## C11b-MoSi₂(110)/B1-TiN(111) (3 atomic planes, N-terminated)/C11b-MoSi₂(110) stack, bottom/middle/top, surface cell ratio 3:7:3, ε_max = 0.8%, in-plane rotation of close-packed rows between adjacent crystals 19° (lower interface), 19° (upper interface)
RPBE results
remark: the same calculation in r2SCAN missed its lab check; an idealized interface
work of adhesion (between the TiN and the upper MoSi2): 2.23 J/m²

## junction with 2 monolayers of bcc Mo(110) between two fcc Cu(111) electrodes, stack listed bottom to top, 10:8:10 surface unit cells, maximum strain 1.1%, twist between close-packed rows of successive crystals 6° then 6°, leads twinned
RPBE results
remark: the same calculation in r2SCAN missed its lab check; an idealized interface
work of adhesion (between the Mo and the upper Cu): 2.69 J/m²